Calculated properties

dehydrated amorphous SiO2 with strained, exposed Si sites and 1.4 free OH/nm², N atom (bonded to 2 C and Zr) of intact adsorbed ZrCp(NMe2)3, coverage 0.69 per nm² by HSE06 ΔSCF on r2SCAN+rVV10 geometries (remark: its lab check passed, but had no case like this; one small patch, and a learned potential made the glass; the surface is metastable, as it has a lower form; partly dissociated, with a bond stretched by over 18%; at best metastable, as a reacted form is lower) → binding energy E_b of the nitrogen 1s level with respect to the vacuum level of the surface without adsorbates (calibrated to one measured line) 404.51 eV
Si3N4(0001) (β phase, NH2: 6.0 nm⁻², NH: 6.0 nm⁻²), N atom (in Cl3H3N2W; bonded to H, N and W) of the adsorbed product of the step N-WCl4* + N2H4 → N-WCl3(NHNH2)* + HCl (earlier: WCl5 binds at N-H and loses Cl as HCl), coverage 0.67 per nm² by PBEsol ΔSCF on r2SCAN+rVV10 geometries (remark: its lab check passed, but had no case like this; the product may have lower forms) → binding energy E_b of the nitrogen 1s level with respect to the vacuum level of the surface without adsorbates (calibrated to one measured line) 402.44 eV, ΔBE(N 1s) vs. the substrate peak 1.89 eV
monoclinic HfO2(-111) fluorinated to 18.3 F atoms/nm², N atom (bonded to N and C, and to Hf of the surface) of intact adsorbed benzotriazole, coverage 0.76 per nm² by PBEsol ΔSCF on r2SCAN+rVV10 geometries (remark: its lab check passed, but had no case like this; the surface is metastable, as it has a lower form; a bond of the surface opens) → binding energy E_b of the nitrogen 1s level with respect to the vacuum level of the surface without adsorbates (calibrated to one measured line) 407.18 eV
hydroxylated monoclinic ZrO2(-111), with 4.5 bridging OH per nm², N atom (bonded to 2 C and Si, and to Zr of the surface) of intact adsorbed SiH2(NEt2)2, coverage 0.75 per nm² by r2SCAN ΔSCF on r2SCAN+rVV10 geometries (remark: its lab check passed, but had no case like this; a bond of the surface opens) → binding energy E_b of the nitrogen 1s level with respect to the vacuum level of the surface without adsorbates (calibrated to one measured line) 403.09 eV
Rh(111) (clean surface), N atom (in NH2; bonded to 2 H, and to 2 Rh of the surface) of the adsorbed product of the step NH3 → NH2* + H* (NH3 dissociates at a bond to H), coverage 1.01 per nm² by r2SCAN ΔSCF on r2SCAN+rVV10 geometries (remark: the product may have lower forms) → binding energy of the N 1s photoemission line (zero at the Fermi level, calibrated using one measured line) 398.05 eV
clean (0001) surface of hexagonal La2O3, N atom (bonded to 2 O and La of the surface) of reacted NF3 (split into NO (with O from the slab, on La and O) and 3 × F (on La)), coverage 0.83 per nm² by r2SCAN ΔSCF on r2SCAN+rVV10 geometries (remark: its lab check passed, but had no case like this; other products may be lower; a little less sure, as it converged slowly) → binding energy E_b of the nitrogen 1s level with respect to the vacuum level of the surface without adsorbates (calibrated to one measured line) 407.18 eV
AlN (10-10) face with all top aluminum sites singly occupied by NH2 and all top nitrogen sites singly occupied by hydrogen, surface N atom (bonded to 2 H and Al, and to Al of the adsorbate; 0.1 Å above the adsorbate-free surface's top heavy atom; one of 2 alike) beside intact adsorbed AlCl3, coverage 1.08 per nm² by PBEsol ΔSCF on r2SCAN+rVV10 geometries (remark: its lab check passed, but had no case like this) → binding energy E_b of the nitrogen 1s level with respect to the vacuum level of the surface without adsorbates (calibrated to one measured line) 403.15 eV, ΔBE(N 1s) vs. the substrate peak 2.21 eV
Mo(110) with half a monolayer of O adsorbed at three-fold hollows in a (2×1) pattern, N atom (in C3H8N; bonded to 2 C, and to 2 Mo of the surface) of reacted Zr(NEtMe)4 (split into C9H24N3Zr (on Mo and O) and C3H8N (on Mo)), coverage 0.55 per nm² by PBEsol ΔSCF on r2SCAN+rVV10 geometries (remark: its lab check passed, but had no case like this; other products may be lower) → binding energy of the N 1s photoemission line (zero at the Fermi level, calibrated using one measured line) 398.37 eV
clean (101) face of TiO2 in the anatase structure, N atom (in C2H6N; bonded to 2 C, and to Ti of the surface; one of 2 alike) of the adsorbed product of the step Hf(NMe2)3* → Hf(NMe2)2* + NMe2* (earlier: Hf(NMe2)4 dissociates at its bond to NMe2), coverage 0.86 per nm² by PBEsol ΔSCF on r2SCAN+rVV10 geometries (remark: its lab check passed, but had no case like this; the product may have lower forms) → binding energy E_b of the nitrogen 1s level with respect to the vacuum level of the surface without adsorbates (calibrated to one measured line) 403.40 eV
bare cubic TaN(100), distorted, N atom (bonded to 2 C and Sn, and to Ta of the surface; one of 2 alike) of intact adsorbed Sn(NMe2)4, coverage 0.65 per nm² by r2SCAN ΔSCF on r2SCAN+rVV10 geometries (remark: its lab check passed, but had no case like this; the thin slab distorts; the surface is metastable, as it has a lower form; the slab is probably too thin, so it may be 0.4 eV off; at best metastable, as a reacted form is lower) → binding energy of the N 1s photoemission line (zero at the Fermi level, calibrated using one measured line) 399.54 eV, ΔBE(N 1s) vs. the substrate peak 1.12 eV, initial-state contribution to the substrate-referenced nitrogen 1s binding-energy shift 0.17 eV, N 1s XPS shift due to final-state effects, measured from the substrate's own peak 0.95 eV
OH-terminated amorphous InGaZnO4 (6.9 OH nm⁻²), N atom (in C2H7NSi; bonded to 2 C and Si; accepting an H bond from O) of the adsorbed product of the step O-H* + O-SiH(NMe2)2* → (O)2SiH(NMe2)* + HNMe2 (earlier: SiH(NMe2)3 binds at O-H and loses NMe2 as HNMe2), coverage 0.86 per nm² by r2SCAN ΔSCF on r2SCAN+rVV10 geometries (remark: its lab check passed, but had no case like this; one small patch, and a learned potential made the glass; the surface is metastable, as it has a lower form; the product may have lower forms) → binding energy E_b of the nitrogen 1s level with respect to the vacuum level of the surface without adsorbates (calibrated to one measured line) 403.09 eV
clean TiN(100), N atom (in C6H18N3Zr; bonded to 2 C and Zr, and to Ti of the surface; one of 2 alike) of the adsorbed product of the step Zr(NMe2)4 → Zr(NMe2)3* + NMe2*, coverage 0.86 per nm² by RPBE ΔSCF on r2SCAN+rVV10 geometries (remark: its lab check passed, but had no case like this; the program warned about the relaxation's electronic state; the product may have lower forms; the hole is probably overscreened in this small cell) → binding energy of the N 1s photoemission line (zero at the Fermi level, calibrated using one measured line) 399.07 eV, ΔBE(N 1s) vs. the substrate peak 1.85 eV